We ran harmonic transition-state theory on rev-vdW-DF2 on the reaction Cu(cyclo[CH2CH2CHCHCH2CHCHCH])(hfac)* → Cu(hfac)* + cyclo[CH2CH2CHCHCH2CHCHCH]* on Al/Cu-terminated η2-CuAl(001) (axes b < c < a) (hfac: hexafluoroacetylacetonate) (remark: this method missed its lab check on barriers; close to its periodic image, so may depend on the cell's size; no saddle, and the path may rise further) and found that its log10 k_f(200 °C) in s⁻¹ is 10.4, its log10 k_f(300 °C) in s⁻¹ is 10.8 and its log10 k_f(400 °C) in s⁻¹ is 11.0. When the reactant complex of the gas-phase ligand exchange MoHCp(CO)3 + Zn(C2H5)2 → Mo(C2H5)Cp(CO)3 + ZnH(C2H5) (singlet) is calculated with PBE0-D3(BJ)//ωB97X-D3(BJ) (remark: not checked against measurements), the enthalpy change from the free reactants at 298 K is -23.8 kJ mol⁻¹. When Pt on Al's site in Al7BN8 (Cm) (an ordered alloy, on the 4b site with 4 N neighbours at a mean 1.90 Å) is calculated with HSE06 hybrid DFT, the luminescence band width at 300 K for capture of a hole by the defect with charge -1 is 0.64 eV. When a Mo atom (bonded to 2 O and 2 Cl, and to 2 N of the surface) of intact adsorbed MoO2Cl2 on (101̄0)-oriented GaN whose outermost Ga atoms each carry one NH₂ and whose outermost N atoms each carry one H (coverage 1.01 per nm²) is calculated with PBEsol ΔSCF on r2SCAN+rVV10 geometries (remark: not checked against measurements; less sure, as electrons probably drifted into a level that the hole pulls down; less sure for a transition metal in a compound), the Mo 3d5/2 core-level shift (CLS) referenced to Mo with 2 O and 2 Cl neighbors in the free MoO₂Cl₂ molecule is -3.47 eV. We ran r2SCAN with a full core hole on an O atom (neighbours Zn at 1.90 Å (which has 4 O), Zn at 1.96 Å (4 O), Zn at 1.97 Å (4 O), Zn at 2.03 Å (4 O)) in amorphous Ga-Zn oxide (Ga:Zn = 1:5) (defect-free, quenched sample 4, 1 eV broadening, energy scale calibrated to ZnO's measured peak) (remark: such values missed their lab check; a learned potential made the glass) and found that its E_onset (O K-edge, σ = 0.25 Mb) is 532.04 eV, its O K-edge XAS centroid (528–548 eV) is 538.83 eV, its position of the 1st of 3 absorption peaks at the O K edge is 534.4 eV, its energy of the 2nd of 3 peaks in the O K-edge XANES is 536.4 eV and its energy of the 3rd of 3 absorption maxima at the oxygen K edge is 538.5 eV. We ran harmonic transition-state theory on rev-vdW-DF2 on *MoI₄ → *MoI₃ + *I on Mo(110) predosed with zinc to 14.3 atoms nm⁻² (1.12 nm² cell) (remark: this method missed its lab check on clean surfaces' barriers; may be too fast, as any rise to the separated fragments isn't counted) and found that its log10 k_f(200 °C) in s⁻¹ is 8.8, its log10 k_f(300 °C) in s⁻¹ is 9.5, its log10 k_f(400 °C) in s⁻¹ is 9.9 and its log10 of the probability of reaction per surface impingement from the gas at 300 °C is 0.0. When an adlayer of EtCp on Al-terminated NiAl(100) (1.49 nm² cell) is calculated with optB88-vdW//rev-vdW-DF2 (remark: not checked against measurements), the E_f per adsorbate at 4.7 nm⁻² (average, referenced to CH₄(g) and H₂(g)) is 5.96 eV. When the (V_Sc + Al_Sc) complex in bixbyite Sc₂O₃ (in its lowest form at each charge) is calculated with HSE06 hybrid DFT (remark: the pair may not be bound; not checked against measurements), the ΔV_rel (q = -3, E_F = E_V) is 2.6 Å3, the ΔV_rel (q = -3, E_F = E_C) is -1.3 Å3, the minimum dE_f/dε over defect orientations for biaxial tensile strain in the (001) plane, q = -3, E_F at the VBM is -43 meV/%, the maximum dE_f/dε over defect orientations for biaxial tensile strain in the (001) plane, q = -3, E_F at the VBM is -28 meV/%, the dE_f/dε for uniaxial stress ∥ [110] (ε > 0 in tension, q = -3, E_F = E_VBM, min. over orientations) is -65 meV/% and the upper limit over orientations of the formation energy vs. tensile strain slope, uniaxial stress along [110], charge -3, Fermi energy at the valence band edge is 32 meV/%. When the (Ta_Zr + Ca_Zr) complex in monoclinic ZrO₂ (P2₁/c) (charge 0, spin 1/2, about C1 symmetry, nucleus: Ta with 7 O at 1.85 to 2.27 Å, part of the defect, 4.4 Å from the atom with the most spin) is calculated with HSE06 hybrid DFT (remark: transition-metal guests' couplings missed their lab check; this charge is never the stable one; the PAW potential made test molecules' isotropic parts too large; the isotropic part lacks core polarization; in a test radical the isotropic part was over 25% off the all-electron value), the A_iso(¹⁸¹Ta) is 0.01 MHz. We ran r2SCAN-D4/SMD//B3LYP-D4 on the aqueous cleavage of the Ge-Si bond of GeH(SiH3)(OH)-SiH3 (a cluster model of SiGe) by HF2⁻ with NH4⁺ (3 further explicit waters, etchant at 1 mol/L, its parts already together, an alternative to the lowest path found, direct path with no adduct) (remark: this method missed its lab check; ωB97M-V's barriers for Ge and SiGe are far above those from measured etch rates) and found that its Gibbs energy of activation at 25 °C taken as the largest increase from the reactants or any preceding minimum is 147.2 kJ mol⁻¹. We ran RPBE//rev-vdW-DF2 on the reaction Ti(CH3)2Cp2(g) + 2 SiH3CH3(g) → TiSi2(s) + 14/3 CH3CCH(g) + 14/3 H2(g) (remark: this method missed its lab check, putting depositions too far uphill) and found that its electronic energy of reaction is 7.64 eV, its thermodynamic driving force as ΔG of reaction at 200 °C, each gas at 1 bar is 2.58 eV, its thermodynamic driving force as ΔG of reaction at 300 °C, each gas at 1 bar is 1.67 eV and its thermodynamic driving force as ΔG of reaction at 400 °C, each gas at 1 bar is 0.75 eV. When Al on Si's site next to Y on Zr's site in ZrSiO4 (I41/amd) (charge -1, spin 1/2, about Cs symmetry, nucleus: Zr with 8 O at 2.11 to 2.28 Å, 2.28 Å from the atom with the most spin) is calculated with PBEsol on HSE06 geometries (remark: the isotropic part is numerically unsure by about 3 MHz; the isotropic part lacks core polarization), the isotropic ⁹¹Zr HFCC is 5.45 MHz.